First-principles data

We ran HSE06 defect energies in mass action on aluminum-doped 4H-SiC with a doping concentration of 10^20.2 cm⁻³, annealed at 1200 °C after growth at 2150 °C, an anion share of 1 and a hydrogen pressure of 10^−1 bar (remark: hydrogen from H2 or its compound with the anion, whichever gives it the lower chemical potential) and found that its log₁₀(p/cm⁻³) is 19.21, its base-10 logarithm of the compensating charge per cubic centimeter is 17.29 and its dopant chemical potential relative to saturation is -0.0458 eV. When MoSe2, doped with 10^19.2 cm⁻³ Nb, grown at 700 °C with anion share 0.7 is calculated with VASP (PBEsol with hybrid band edges), the log₁₀(p/cm⁻³) is 18.23 and the dopant chemical potential relative to saturation is -0.525 eV. We ran our DFT code (r2SCAN) on ZnTe, doped with 10^19.42 cm⁻³ P, grown at 1000 °C with anion share 0.45 and found that its log₁₀(p/cm⁻³) is 19.42, its base-10 logarithm of the compensating charge per cubic centimeter is 13.31 and its dopant chemical potential relative to saturation is -0.433 eV. When GaP doped to 10^17.7 cm⁻³ with beryllium and grown at 1000 °C in 10^0 bar of hydrogen with the anion chemical potential a fraction 0 of the way from the anion-poor to the anion-rich limit is calculated with VASP (PBEsol with hybrid band edges), the log₁₀(p/cm⁻³) is 17.64, the base-10 logarithm of the compensating charge per cubic centimeter is 14.43, the log₁₀ of the solubility C_sol in cm⁻³ is 19.73 and the dopant chemical potential relative to saturation is -0.774 eV. When InAs–GaAs alloy (47% GaAs) doped with Be to 10^18.55 cm⁻³ and grown at 900 °C at anion share 0.7 is calculated with our DFT code (r2SCAN), the log₁₀(p/cm⁻³) is 18.55, the acceptor energy level is 0.0173 eV and the dopant chemical potential relative to saturation is -0.672 eV. When N-doped Cu2O (10^18 cm⁻³) grown at 840 °C with an anion share of 1 is calculated with VASP (PBEsol), the log₁₀(p/cm⁻³) is 20.58. When Zn-doped GaSe (10^18 cm⁻³) grown at 900 °C with an anion share of 0.7 is calculated with our DFT code (r2SCAN), the log₁₀(p/cm⁻³) is 17.29, the base-10 logarithm of the compensating charge per cubic centimeter is 15.08, the log₁₀ of the solubility C_sol in cm⁻³ is 18.84 and the dopant chemical potential relative to saturation is -0.327 eV. When SnSe doped to 10^19.8 cm⁻³ with sodium and grown at 700 °C in 10^−3 bar of hydrogen with the anion chemical potential a fraction 1 of the way from the anion-poor to the anion-rich limit is calculated with VASP (PBEsol), the log₁₀(p/cm⁻³) is 20.50, the acceptor energy level is 0.00147 eV and the dopant chemical potential relative to saturation is -0.371 eV. When WS2, doped with 10^17 cm⁻³ Nb, grown at 900 °C with anion share 0 is calculated with VASP (PBEsol), the log₁₀(p/cm⁻³) is 16.80 and the dopant chemical potential relative to saturation is -1.14 eV. We ran VASP (PBEsol with hybrid band edges) on Zn-doped GaAs (10^18.82 cm⁻³) grown at 800 °C with an anion share of 0.05 and found that its log₁₀(p/cm⁻³) is 18.82, its base-10 logarithm of the compensating charge per cubic centimeter is 15.12, its log₁₀ of the solubility C_sol in cm⁻³ is 19.26 and its dopant chemical potential relative to saturation is -0.188 eV. When Ge–6% Si alloy grown at 900 °C with Cd and Sb concentrations of 10^18 and 10^19.8 cm⁻³ respectively is calculated with VASP (PBEsol with hybrid band edges), the log₁₀(p/cm⁻³) is 6.239, the base-10 logarithm of the compensating charge per cubic centimeter is 19.8 and the dopant chemical potential relative to saturation is 0.220 eV. When aluminum-doped 4H-SiC with a doping concentration of 10^17.7 cm⁻³, annealed at 1200 °C after growth at 1550 °C, an anion share of 1 and a hydrogen pressure of 10^−1 bar is calculated with VASP (PBEsol with hybrid band edges) (remark: hydrogen from H2 or its compound with the anion, whichever gives it the lower chemical potential), the log₁₀(p/cm⁻³) is 15.69, the base-10 logarithm of the compensating charge per cubic centimeter is 12.62, the log₁₀ of the solubility C_sol in cm⁻³ is 19.36 and the dopant chemical potential relative to saturation is -1.10 eV. When SnO doped to 10^19.72 cm⁻³ with sodium, grown at 700 °C in 10^−2 bar of hydrogen with the anion chemical potential a fraction 1 of the way from the anion-poor to the anion-rich limit, and subsequently annealed at 250 °C is calculated with VASP (PBEsol with hybrid band edges) (remark: hydrogen from H2 or its compound with the anion, whichever gives it the lower chemical potential), the log₁₀(p/cm⁻³) is 19.64, the base-10 logarithm of the compensating charge per cubic centimeter is 16.54 and the dopant chemical potential relative to saturation is 0.135 eV. When GaAs–GaSb alloy (50% GaSb) doped with Cd to 10^16.4 cm⁻³ and grown at 550 °C at anion share 0.3 is calculated with VASP (PBEsol with hybrid band edges), the log₁₀(p/cm⁻³) is 16.50, the log₁₀ of the solubility C_sol in cm⁻³ is 18.44 and the dopant chemical potential relative to saturation is -0.602 eV. When Ge:Ga (N_Ga = 10^20.11 cm⁻³, T_growth = 900 °C) is calculated with our DFT code (r2SCAN), the log₁₀(p/cm⁻³) is 20.11, the log₁₀ of the solubility C_sol in cm⁻³ is 20.94 and the dopant chemical potential relative to saturation is -0.662 eV. We ran HSE with exchange set by host (25% Si, 33% Ge) on Si, doped with 10^19.5 cm⁻³ Ga and 10^20 cm⁻³ Sn, grown at 1200 °C and found that its log₁₀(p/cm⁻³) is 19.50, its log₁₀ of the solubility C_sol in cm⁻³ is 20.06 and its dopant chemical potential relative to saturation is -0.115 eV. We ran HSE06 defect energies with mass action on WSe2 doped to 10^20.7 cm⁻³ with niobium and grown at 1100 °C in 10^0 bar of hydrogen with the anion chemical potential a fraction 0.35 of the way from the anion-poor to the anion-rich limit and found that its log₁₀(p/cm⁻³) is 20.69, its log₁₀ of the solubility C_sol in cm⁻³ is 21.05 and its dopant chemical potential relative to saturation is -0.232 eV. When a solid solution of 15 mol% ZnSe in ZnS, Na-doped at a level of 10^16.4 cm⁻³, grown under hydrogen (10^−1 bar, 1000 °C, anion share 1) and thermally annealed at 500 °C is calculated with our DFT code (r2SCAN) (remark: hydrogen from H2 or its compound with the anion, whichever gives it the lower chemical potential), the log₁₀(p/cm⁻³) is 17.09 and the dopant chemical potential relative to saturation is -0.663 eV. When Si:Ga (N_Ga = 10^19.85 cm⁻³, T_growth = 900 °C) is calculated with VASP (PBEsol with hybrid band edges), the log₁₀(p/cm⁻³) is 19.85, the log₁₀ of the solubility C_sol in cm⁻³ is 19.47 and the dopant chemical potential relative to saturation is 0.179 eV. When P-doped ZnTe (10^19.22 cm⁻³) grown at 1000 °C with an anion share of 0.3 is calculated with our DFT code (r2SCAN), the log₁₀(p/cm⁻³) is 19.22, the base-10 logarithm of the compensating charge per cubic centimeter is 13.62 and the dopant chemical potential relative to saturation is -0.624 eV. We ran VASP (PBEsol with hybrid band edges) on ZnTe–CdTe alloy (10% CdTe) doped with As to 10^17.85 cm⁻³ and grown at 1000 °C at anion share 0.7 and found that its log₁₀(p/cm⁻³) is 17.81, its acceptor energy level is 0.0519 eV, its base-10 logarithm of the compensating charge per cubic centimeter is 14.86 and its dopant chemical potential relative to saturation is -0.472 eV. When ZnTe with 25% MgTe, doped with 10^19.5 cm⁻³ Li, grown at 1000 °C with anion share 0.85 is calculated with VASP (PBEsol), the log₁₀(p/cm⁻³) is 19.48 and the acceptor energy level is 0.0853 eV. We ran VASP (PBEsol) on Ge:Al (N_Al = 10^18.5 cm⁻³, T_growth = 1100 °C) and found that its log₁₀(p/cm⁻³) is 18.89, its acceptor energy level is 0.00692 eV and its dopant chemical potential relative to saturation is -1.20 eV. We ran our DFT code (r2SCAN) on GaSb–AlSb alloy (32% AlSb) doped with Be to 10^19.18 cm⁻³ and grown at 400 °C at anion share 0.65 and found that its log₁₀(p/cm⁻³) is 19.18, its log₁₀ of the solubility C_sol in cm⁻³ is 19.91 and its dopant chemical potential relative to saturation is -0.235 eV.